Within HSE06, Bi substituting for Pt in PtTeCl2 [P21/m] (1 in 8) is found to have a theoretical widest band gap in the vicinity of the Fermi level of 1.034 eV, a theoretical energy separation between the highest filled and lowest empty states of 1.034 eV, a total magnetic moment per cell of 1 μ_B and a maximum spin magnetic moment on a single atom of 0.520 μ_B.

Ca<sub>La</sub> in LaYO<sub>3</sub> [No. 74] (on 1 of 6 sublattice sites) was studied in HSE06, where its theoretical widest band gap in the vicinity of the Fermi level equals 3.610 eV, its theoretical energy separation between the highest filled and lowest empty states equals 1.230 eV, its total magnetic moment per cell equals 1 μ_B and its maximum spin magnetic moment on a single atom equals 0.679 μ_B.

Te<sub>V</sub> in tetragonal scheelite BiVO<sub>4</sub> (on 1 of 4 sublattice sites) was studied in r2SCAN, where its theoretical widest band gap in the vicinity of the Fermi level equals 0.856 eV and its theoretical energy separation between the highest filled and lowest empty states equals 0.320 eV.

W substituting for Ge in pyrite-type GeN2 [Pa-3] (1 in 8) was studied in HSE06, where its theoretical widest band gap in the vicinity of the Fermi level equals 1.206 eV, its theoretical energy separation between the highest filled and lowest empty states equals 1.206 eV, its total magnetic moment per cell equals 2 μ_B and its maximum spin magnetic moment on a single atom equals 1.113 μ_B.